{"formula": "InSbO2", "sg": "R-3m", "xc": "PBEsol", "computed E_gap [eV]": 0.00}